Simulation summary

GGA-PBEsol predicts that CoNiPt2 [Cm, No. 8] (uniaxial [100] strain of -1%) has a density of states within about 0.2 eV of the Fermi level of 1.166 states/eV per atom, a mean Fermi velocity of 2.859 10⁵ m/s, a spin polarisation near the Fermi level of -55.06 %, a largest spin moment on one atom of 1.874 μB, an energy relative to the unstrained cell of 1.274 meV/atom and a uniaxial stress, positive in tension of -3.035 GPa.
PW91 predicts that TiTa2Si6 [C222] has a density of states within about 0.2 eV of the Fermi level of 0.236 states/eV per atom.
GGA-PBE gives AgCoSn2 [Pmn2_1, No. 31] a density of states within about 0.2 eV of the Fermi level of 0.573 states/eV per atom.
rev-vdW-DF2 gives As2B3GaN2 [P3m1, No. 156] a density of states within about 0.2 eV of the Fermi level of 0.207 states/eV per atom.
MS2 predicts that NbS4Sb [P-6m2, No. 187] (ε_biax = +2% in the (0001) plane) has a density of states within about 0.2 eV of the Fermi level of 0.691 states/eV per atom.
GGA-PBE predicts that C3Hf2NTi2 [R-3m, No. 166] (uniaxial [0001] strain of +1.5%) has a density of states within about 0.2 eV of the Fermi level of 0.151 states/eV per atom, an energy relative to the unstrained cell of 3.414 meV/atom and a uniaxial stress, positive in tension of 6.593 GPa.
r²SCAN predicts that HfNiSi4 [R-3m] has a density of states within about 0.2 eV of the Fermi level of 0.295 states/eV per atom.
vdW-DF-cx gives Ag3In3SnSb [Pmm2] (+2.4% uniaxial strain along [010], other dimensions held) a density of states within about 0.2 eV of the Fermi level of 0.376 states/eV per atom.
DFT-LDA gives Fe2Ni [Fd-3m, No. 227] a density of states within about 0.2 eV of the Fermi level of 0.929 states/eV per atom, a spin polarisation near the Fermi level of -24.83 % and a largest spin moment on one atom of 2.047 μB.
r²SCAN gives CNNbW [Pmm2, No. 25] (ε_biax = -4.5% in the (010) plane) a density of states within about 0.2 eV of the Fermi level of 0.116 states/eV per atom, an energy relative to the unstrained cell of 118.5 meV/atom and a mean in-plane stress, positive in tension of -40.69 GPa.
rev-vdW-DF2 gives HfNbO4 [P-4m2] (+2% biaxial strain in the (001) plane) (remark: doubtful: the average over energy may be far from the value at the Fermi level itself, and can even change the other way) a density of states within about 0.2 eV of the Fermi level of 0.651 states/eV per atom.
r²SCAN gives Nb3VC2N2 [R3m] a density of states within about 0.2 eV of the Fermi level of 0.501 states/eV per atom.
DFT-LDA gives alpha-Cl3CrCs [P6_3/mmc, No. 194] (ferromagnetic (0001) planes stacked antiferromagnetically) a density of states within about 0.2 eV of the Fermi level of 1.050 states/eV per atom and a largest spin moment on one atom of 3.488 μB. When Cl3CrCs (phase not stated) is measured, the ordered moment is 3.2 μB (for Cr, neutron diffraction).
GGA-PBEsol gives AuGe3La2Si3 [Amm2, No. 38] (under an applied pressure of 4 GPa) a density of states within about 0.2 eV of the Fermi level of 0.247 states/eV per atom.
PW91 gives ordered Hf0.5Zr0.5Ni3 [P-6m2, No. 187] (ε_biax = -1.5% in the (10-10) plane) a density of states within about 0.2 eV of the Fermi level of 0.253 states/eV per atom.
rSCAN gives O2Tc [P4_2/mnm, No. 136] a density of states within about 0.2 eV of the Fermi level of 0.597 states/eV per atom.
GGA-PBE predicts that ordered ScGe0.5Si0.5 [Amm2, No. 38] (ε_biax = +0.5% in the (001) plane) has a density of states within about 0.2 eV of the Fermi level of 0.508 states/eV per atom, a mean Fermi velocity of 4.396 10⁵ m/s, an energy relative to the unstrained cell of 0.708 meV/atom and a mean in-plane stress, positive in tension of 1.183 GPa.
GGA-PBEsol predicts that Li8S [Immm, No. 71] (with the lattice vectors of Ag8S) has a density of states within about 0.2 eV of the Fermi level of 0.238 states/eV per atom.
GGA-PBE predicts that damiaoite (In2Pt) has a density of states within about 0.2 eV of the Fermi level of 0.375 states/eV per atom and a mean Fermi velocity of 11.45 10⁵ m/s.
r²SCAN gives Al2C3Zr5 [R-3m, No. 166] (ε_biax = -0.5% in the (0001) plane) a density of states within about 0.2 eV of the Fermi level of 0.249 states/eV per atom.
GGA-PBEsol predicts that Sr2Ag2CTe [P-6m2] (remark: doubtful) has a density of states within about 0.2 eV of the Fermi level of 0.055 states/eV per atom.
WC gives O6PbRu2Sr [Imm2, No. 44] a density of states within about 0.2 eV of the Fermi level of 0.547 states/eV per atom, a spin polarisation near the Fermi level of -24.17 % and a largest spin moment on one atom of 1.158 μB.
AM05 predicts that InAlO3 [Pm-3m] has a density of states within about 0.2 eV of the Fermi level of 0.231 states/eV per atom.
r²SCAN gives Al6TaTi [Cmmm, No. 65] (ε_biax = +3% in the (010) plane) a density of states within about 0.2 eV of the Fermi level of 0.327 states/eV per atom, an energy relative to the unstrained cell of 25.45 meV/atom and a mean in-plane stress, positive in tension of 8.173 GPa.
GGA-PBEsol predicts that Ag2PdSn [Pm, No. 6] (uniaxial [001] strain of -2%) has a density of states within about 0.2 eV of the Fermi level of 0.351 states/eV per atom, an energy relative to the unstrained cell of 2.056 meV/atom and a uniaxial stress, positive in tension of -2.108 GPa.
GGA-PBEsol predicts that TiV [P-6m2, No. 187] has a density of states within about 0.2 eV of the Fermi level of 1.754 states/eV per atom and a mean Fermi velocity of 2.461 10⁵ m/s.
GGA-PBEsol predicts that CFeMn2Sn [P4/mmm, No. 123] (uniaxial [100] strain of +3%) has a density of states within about 0.2 eV of the Fermi level of 0.919 states/eV per atom, a spin polarisation near the Fermi level of -16.04 % and a largest spin moment on one atom of 1.517 μB.
rev-vdW-DF2 gives ordered Ta0.75Nb0.25C [Cmmm, No. 65] (uniaxial [010] strain of -3%) a density of states within about 0.2 eV of the Fermi level of 0.319 states/eV per atom, an energy relative to the unstrained cell of 25.36 meV/atom and a uniaxial stress, positive in tension of -25.96 GPa.
GGA-PBEsol gives KLaTiNbO6 [F-43m] a density of states within about 0.2 eV of the Fermi level of 0.211 states/eV per atom.
MS2 predicts that Pb2Ga2Te5 [P-3m1] (-3% biaxial strain in the (11-20) plane) has a density of states within about 0.2 eV of the Fermi level of 0.377 states/eV per atom.
rSCAN predicts that HfN4V3 [P4/mmm, No. 123] has a density of states within about 0.2 eV of the Fermi level of 0.790 states/eV per atom.
RPBE predicts that Ag2Ba2CSe [P-6m2, No. 187] (under an applied pressure of 1.5 GPa) (remark: doubtful) has a density of states within about 0.2 eV of the Fermi level of 0.079 states/eV per atom.